DFT results

Crystal; Method; Remark; Result
a single Ni adatom at a B step (with a triangular microfacet) of Al(111); transition-state theory on RPBE with r2SCAN+rVV10's prefactor; "the same calculation in r2SCAN+rVV10 missed its lab check on barriers; the adatom is metastable, as it's lower once it enters or rearranges the surface; the prefactor is assumed, and may be tenfold off; only a scale, as the barrier is under 3 kT"; "single-path rate of adatom descent at the step via atomic exchange at 25 °C 1.3e+12 s⁻¹; single-path rate of adatom descent at the step via atomic exchange at 100 °C 1.6e+12 s⁻¹; single-path rate of adatom descent at the step via atomic exchange at 250 °C 2e+12 s⁻¹; single-path rate of adatom descent at the step via atomic exchange at 400 °C 2.2e+12 s⁻¹"
a single Mn adatom at a close-packed step of Ni(100); transition-state theory on r2SCAN+rVV10 with RPBE's prefactor; "this method missed its lab check on barriers; the prefactor is assumed, and may be tenfold off"; "single-path rate of adatom descent at the step via atomic exchange at 25 °C 0.00045 s⁻¹; single-path rate of adatom descent at the step via atomic exchange at 100 °C 0.69 s⁻¹; single-path rate of adatom descent at the step via atomic exchange at 250 °C 2900 s⁻¹; single-path rate of adatom descent at the step via atomic exchange at 400 °C 300000 s⁻¹"
Sb adatom at a close-packed Rh(100) step; transition-state theory on RPBE with PBEsol's prefactor; "the same calculation in r2SCAN+rVV10 missed its lab check on barriers; the prefactor is assumed, and may be tenfold off"; "single-path rate of adatom descent at the step via atomic exchange at 25 °C 2.4e-10 s⁻¹; single-path rate of adatom descent at the step via atomic exchange at 100 °C 6.5e-06 s⁻¹; single-path rate of adatom descent at the step via atomic exchange at 250 °C 0.73 s⁻¹; single-path rate of adatom descent at the step via atomic exchange at 400 °C 460 s⁻¹"
Pd/Ti(0001) (single adatom, B step, triangular microfacet); transition-state theory on RPBE with PBEsol's prefactor; "the same calculation in r2SCAN+rVV10 missed its lab check on barriers; the prefactor is assumed, and may be tenfold off"; "single-path rate of adatom descent at the step via atomic exchange at 25 °C 50000 s⁻¹; single-path rate of adatom descent at the step via atomic exchange at 100 °C 1.7e+06 s⁻¹; single-path rate of adatom descent at the step via atomic exchange at 250 °C 9.7e+07 s⁻¹; single-path rate of adatom descent at the step via atomic exchange at 400 °C 9.1e+08 s⁻¹"
a single Co adatom at a B step (with a triangular microfacet) of Au(111); transition-state theory on PBEsol with r2SCAN+rVV10's prefactor; "the same calculation in r2SCAN+rVV10 missed its lab check on barriers; the prefactor is assumed, and may be tenfold off"; "single-path rate of adatom descent at the step via atomic exchange at 25 °C 3.3e+10 s⁻¹; single-path rate of adatom descent at the step via atomic exchange at 100 °C 7.2e+10 s⁻¹"
single Ir adatom at a type-A step edge (square microfacet) of Hf(0001); transition-state theory on r2SCAN+rVV10 with PBEsol's prefactor; "this method missed its lab check on barriers; the program warned about an electronic state; the slab's magnetism may be an artefact; the prefactor is assumed, and may be tenfold off"; "single-path rate of adatom descent at the step via atomic exchange at 25 °C 10 s⁻¹; single-path rate of adatom descent at the step via atomic exchange at 100 °C 2000 s⁻¹; single-path rate of adatom descent at the step via atomic exchange at 250 °C 840000 s⁻¹; single-path rate of adatom descent at the step via atomic exchange at 400 °C 2.4e+07 s⁻¹"
a single Hf adatom at an A step (with a square microfacet) of Os(0001); transition-state theory on RPBE with r2SCAN+rVV10's prefactor; "the same calculation in r2SCAN+rVV10 missed its lab check on barriers; the prefactor is assumed, and may be tenfold off"; "single-path rate of adatom descent at the step via atomic exchange at 25 °C 0.00062 s⁻¹; single-path rate of adatom descent at the step via atomic exchange at 100 °C 0.81 s⁻¹; single-path rate of adatom descent at the step via atomic exchange at 250 °C 2900 s⁻¹; single-path rate of adatom descent at the step via atomic exchange at 400 °C 270000 s⁻¹"
a single Ir adatom at a close-packed step of V(110); transition-state theory on r2SCAN+rVV10 with PBEsol's prefactor; "this method missed its lab check on barriers; the prefactor is assumed, and may be tenfold off"; "single-path rate of adatom descent at the step via atomic exchange at 25 °C 6e+06 s⁻¹; single-path rate of adatom descent at the step via atomic exchange at 100 °C 7.2e+07 s⁻¹; single-path rate of adatom descent at the step via atomic exchange at 250 °C 1.2e+09 s⁻¹; single-path rate of adatom descent at the step via atomic exchange at 400 °C 5.9e+09 s⁻¹"